According to r2SCAN molecular dynamics, the O recoil in IGZO (InGaZnO4) (layered, Ga/Zn-ordered structure, axes b < a < c, bonded to 1 Ga and 3 In, 182-atom cell at 0 K, kicked along [-1 0.76 0.51], 20° from pointing at a bonded neighbour, on a line that passes 0.8 Å from the In atom 2.1 Å ahead, one trajectory after a recoil of 29.7 eV) (remark: may be off, as a trajectory didn't conserve energy well) has a PKA displacement magnitude Δr(t = 2.97 fs) of 0.55 angstrom, a PKA displacement magnitude Δr(t = 4.17 fs) of 0.76 angstrom, a PKA displacement magnitude Δr(t = 5.41 fs) of 0.95 angstrom, a PKA displacement magnitude Δr(t = 8.31 fs) of 1.20 angstrom, a PKA displacement magnitude Δr(t = 12.78 fs) of 1.37 angstrom and a PKA displacement magnitude Δr(t = 19.18 fs) of 1.71 angstrom.
According to r2SCAN molecular dynamics, a recoiling N atom in Si3N4 (β-Si3N4 structure, on a threefold axis, bonded to 3 Si, 182-atom cell at 0 K, kicked about 3° off the line of one of its bonds, towards that neighbour, 3° from pointing at a bonded neighbour, 87° from the c axis, on a line that passes 0.1 Å from the Si atom 1.7 Å ahead, one trajectory after a recoil of 51.4 eV) has a PKA displacement magnitude Δr(t = 26.03 fs) of 1.58 angstrom, a PKA displacement magnitude Δr(t = 39.06 fs) of 2.51 angstrom, a PKA displacement magnitude Δr(t = 58.71 fs) of 2.61 angstrom, a PKA displacement magnitude Δr(t = 89.22 fs) of 2.52 angstrom, a PKA displacement magnitude Δr(t = 130.96 fs) of 2.72 angstrom and a PKA displacement magnitude Δr(t = 196.8 fs) of 2.89 angstrom.
At the r2SCAN molecular dynamics level, the S recoil in molybdenum disulphide (MoS2) (2H polytype, 3-fold Mo-coordinated, 150-atom supercell at 0 K, r2SCAN+rVV10 lattice constants, recoil along [-0.18 -0.82 1 0.12], 50° from the nearest bond direction, impact parameter 0.8 Å to the Mo atom 3.9 Å ahead, single trajectory at a 24.8 eV recoil) shows a PKA displacement magnitude Δr(t = 38.94 fs) of 2.88 angstrom, a PKA displacement magnitude Δr(t = 59.2 fs) of 3.42 angstrom, a PKA displacement magnitude Δr(t = 89.38 fs) of 3.80 angstrom, a PKA displacement magnitude Δr(t = 132.53 fs) of 3.86 angstrom, a PKA displacement magnitude Δr(t = 197.31 fs) of 4.24 angstrom and a PKA displacement magnitude Δr(t = 299.04 fs) of 5.22 angstrom.